Computed values

Within r2SCAN ΔSCF on r2SCAN+rVV10 geometries, a C atom (bonded to 3 H and Ga; one of 3 alike) of intact adsorbed GaMe3 on α-quartz SiO2(10-10) carrying 7.6 nm⁻² of vicinal silanols (θ = 0.76 nm⁻²) (remark: not checked against measurements) is found to have a C 1s CLS (ref.: C bonded to 3 H and Ga in GaMe3 gas) of -0.62 eV, an initial-state C 1s core-level binding-energy shift (reference: C bonded to 3 H and Ga in gaseous GaMe3) of 0.17 eV and a screening (final-state) component of the C 1s XPS shift relative to C bonded to 3 H and Ga in free Ga(CH3)3 molecules of -0.79 eV.